MgCdSSe in R3m, no. 160, ε_[11-20] = +2.25%, uniaxial by PET-OMat-S+D3(BJ) (machine-learned potential) → energy relative to the unstrained cell 1.726 meV/atom, uniaxial stress, positive in tension 0.944 GPa
ZrMoN2 in P-6m2, no. 187, (0001)-plane biaxial strain: +0.5% by MACE-MPA-0 (machine-learned potential) → energy relative to the unstrained cell 0.884 meV/atom, mean in-plane stress, positive in tension 2.497 GPa
ReMoO6 in P4/mmm, -1% biaxial strain in the (001) plane by CHGNet 0.3.0 (machine-learned potential) → energy relative to the unstrained cell 4.576 meV/atom, mean in-plane stress, positive in tension -5.404 GPa
orthorhombic tridymite (SiO2) in C2221, no. 20, (001)-plane biaxial strain: -2% by PET-MAD-S 1.6 (machine-learned potential) → energy relative to the unstrained cell 3.245 meV/atom, mean in-plane stress, positive in tension -1.583 GPa
shandite-type Ni3Tl2S2, (10-10)-plane biaxial strain: -1.5% by PET-OMAD-S (machine-learned potential) → energy relative to the unstrained cell 2.569 meV/atom, mean in-plane stress, positive in tension -1.705 GPa
rock-salt BaSe in Fm-3m, +2.4% biaxial strain in the (001) plane, other dimensions held by rev-vdW-DF2 → energy relative to the unstrained cell 12.29 meV/atom, mean in-plane stress, positive in tension 2.097 GPa
A-type Y2O3 in P-3m1, -1% biaxial strain in the (10-10) plane by CHGNet 0.3.0 (machine-learned potential) → energy relative to the unstrained cell 0.532 meV/atom, mean in-plane stress, positive in tension -0.686 GPa
MgAg2GeTe4 in I-4, no. 82, -2.4% biaxial strain parallel to (001), zero out-of-plane strain by PET-MAD-S 1.6 (machine-learned potential) → energy relative to the unstrained cell 11.05 meV/atom, mean in-plane stress, positive in tension -2.433 GPa
RbSnBr3 in Pm-3m, no. 221, (111)-plane biaxial strain: +1% by PET-MAD-S 1.6+D3(BJ) (machine-learned potential) → energy relative to the unstrained cell 0.497 meV/atom, mean in-plane stress, positive in tension 0.209 GPa
chalcopyrite BeGeP2, +3% strain along [001], no Poisson relaxation by RPBE → energy relative to the unstrained cell 7.082 meV/atom, uniaxial stress, positive in tension 4.239 GPa
AlCl3, free-standing 2D crystal, under an in-plane biaxial strain of -1% by DFT-PBE → energy relative to the unstrained cell 1.726 meV/atom, mean in-plane stress, positive in tension -0.555 N/m
Bi3AsO7 in P-1, no. 2, (001)-plane biaxial strain: -1% by SevenNet-l3i5 (machine-learned potential) → energy relative to the unstrained cell 1.290 meV/atom, mean in-plane stress, positive in tension -1.434 GPa
W3Mo4 in R3m, no. 160, ε_[0001] = +1.5%, uniaxial by PET-OMAD-S (machine-learned potential) → energy relative to the unstrained cell 2.710 meV/atom, uniaxial stress, positive in tension 3.607 GPa
Ti2IrPtSi4 in Pm, +1.5% shear strain between [010] and [100] by MACE-MPA-0 (machine-learned potential) → energy relative to the unstrained cell 0.374 meV/atom, shear stress 0.570 GPa
TiF2Br2 in Cmmm, no. 65, (010)-plane biaxial strain: -0.8% by PBE+D3(BJ) → energy relative to the unstrained cell 1.773 meV/atom, mean in-plane stress, positive in tension -1.262 GPa
AuAgHg2 in Pmm2, no. 25, -2.25% biaxial strain parallel to (001), zero out-of-plane strain by PET-OMAD-S (machine-learned potential) → energy relative to the unstrained cell 13.60 meV/atom, mean in-plane stress, positive in tension -5.594 GPa
KAlSiO4 in P31c, no. 159, (0001)-plane biaxial strain: -1% by PET-OMat-S (machine-learned potential) → energy relative to the unstrained cell 1.142 meV/atom, mean in-plane stress, positive in tension -1.247 GPa
Sn3SiO8 in R-3, +1.5% biaxial strain in the (10-10) plane by PET-OMat-S (machine-learned potential) → energy relative to the unstrained cell 5.688 meV/atom, mean in-plane stress, positive in tension 5.600 GPa
ordered In0.5Ga0.5N in P3m1, no. 156, ε_[11-20] = +1%, uniaxial by MACE-MPA-0 (machine-learned potential) → energy relative to the unstrained cell 0.680 meV/atom, uniaxial stress, positive in tension 1.580 GPa
ordered Sn0.5Si0.5O2 in Cc, no. 9, ε_[010] = +1.2%, uniaxial by MACE-MPA-0+D3(BJ) (machine-learned potential) → energy relative to the unstrained cell 0.273 meV/atom, uniaxial stress, positive in tension 0.437 GPa
NbVN2 in Pmma, no. 51, (010)-plane biaxial strain: +1.5% by MACE-MPA-0 (machine-learned potential) → energy relative to the unstrained cell 6.539 meV/atom, mean in-plane stress, positive in tension 7.009 GPa
SbInSe2Te, free-standing 2D crystal, under an in-plane biaxial strain of +2% by PBE+D3 → energy relative to the unstrained cell 6.290 meV/atom, mean in-plane stress, positive in tension 1.619 N/m
rhombohedral BaTiO3 in R3m, -1.5% uniaxial strain along [0001], other dimensions held by PET-MAD-S 1.6 (machine-learned potential) → energy relative to the unstrained cell 2.209 meV/atom, uniaxial stress, positive in tension -3.707 GPa
θ-Al2O3, (001)-plane biaxial strain: +2% by PET-MAD-S 1.6 (machine-learned potential) → energy relative to the unstrained cell 9.405 meV/atom, mean in-plane stress, positive in tension 7.922 GPa